{"formula": "amorphous SiO2 with 4.1 OH per nm²", "case": "reaction O-[C8H11O2Si]* + Ru(EtCp)2 → O-Ru(EtCp)* + [C8H11O2Si]EtCp (Ru(EtCp)2 = bis(ethylcyclopentadienyl)ruthenium) at a full inhibitor layer of trimethoxy(phenyl)silane (bound by SiPh(OMe)3 + H* → SiC8H11O2* + CH4O; 2.1 per nm²), 1.45 nm² cell, gas at 10 Pa", "xc": "transition-state theory on HSE06-D3(BJ)//r²SCAN+rVV10", "remark": "not checked against measurements; a higher saddle may lie on the way; from a constrained structure, not a true saddle; one patch of a glass that a learned potential made; the slab has a lower form; with estimated vibrations", "decadic logarithm of the rate coefficient in s⁻¹ for reaction out of the adsorbed state at 250 °C": -29.7}
{"formula": "amorphous Si3N4 surface with 4.3 NH2 nm⁻² and 4.3 NH nm⁻²", "case": "reaction N-H* + MoO2Cl2 → N-MoO2Cl* + HCl at a full inhibitor layer of butyltrihydroxysilane (bound by Si(nBu)(OH)3 + NH2* → SiC4H11O3* + NH3; 3.4 per nm²), surface cell area 1.16 nm², p = 10 Pa", "xc": "transition-state theory on ωB97M-V//r²SCAN+rVV10", "remark": "not checked against measurements; an unconfirmed saddle; its edge-sharing tetrahedra may be unusually reactive; one patch of a glass that a learned potential made; the slab has a lower form; with estimated vibrations", "decadic logarithm of the rate coefficient in s⁻¹ for reaction out of the adsorbed state at 400 °C": -4.0}
{"formula": "bare Ru(0001)", "case": "reaction HfCp(NMe2)3 → Hf(C5H5)(NMe2)2* + NMe2* (HfCp(NMe2)3 = (cyclopentadienyl)tris(dimethylamido)hafnium) at a full inhibitor layer of ethanethiol (bound by EtSH → C2H5S* + ½ H2; 6.3 per nm²), 1.57 nm² cell, gas at 10 Pa", "xc": "transition-state theory on rev-vdW-DF2//r²SCAN+rVV10", "remark": "not checked against measurements; from a constrained structure, not a true saddle; with estimated vibrations", "decadic logarithm of the rate coefficient in s⁻¹ for reaction out of the adsorbed state at 250 °C": -48.7}